Compound & Space group & Functional & Remark & Surface energy [J/m²] \\
\hline
ScCrO$_3$(11$\bar{2}$3) surface & R3c, no. 161 & r²SCAN & may be polar & 1.88 \\